Simulation summary

crystal, space group, functional, result
Bi2FeSnO6, P21/c, r²SCAN+U, elastic stiffness C46 4.5 GPa
Co3Ir2Pt2, C2/m, DFT (r2SCAN), elastic stiffness C46 -22.3 GPa
quadruple perovskite GdCu3Fe4O12, -, r²SCAN+U, elastic stiffness C11 345 GPa; elastic stiffness C12 143 GPa; elastic stiffness C44 103 GPa
LaIr3Si2, Imma, DFT (r2SCAN), elastic stiffness C11 383 GPa; elastic stiffness C12 130 GPa; elastic stiffness C13 140 GPa; elastic stiffness C22 369 GPa; elastic stiffness C23 106 GPa; elastic stiffness C33 363 GPa
Ba4Cu3In, Pmm2, DFT (r2SCAN), elastic stiffness C44 7.3 GPa; elastic stiffness C55 10.3 GPa; elastic stiffness C66 3.7 GPa
V6Cr2Al, C2/m, DFT (r2SCAN), elastic stiffness C44 69.6 GPa; elastic stiffness C55 68.8 GPa; elastic stiffness C66 66.5 GPa; elastic stiffness C15 -7.9 GPa; elastic stiffness C25 8.8 GPa; elastic stiffness C35 15.9 GPa
BaGaN, C2/m, DFT (r2SCAN), elastic stiffness C44 30.2 GPa; elastic stiffness C55 34.4 GPa; elastic stiffness C66 31.8 GPa; elastic stiffness C15 14.2 GPa; elastic stiffness C25 -3.6 GPa; elastic stiffness C35 3.4 GPa
BaSrCa2, Cmcm, DFT (r2SCAN), elastic stiffness C44 6.5 GPa; elastic stiffness C55 8.1 GPa; elastic stiffness C66 8.1 GPa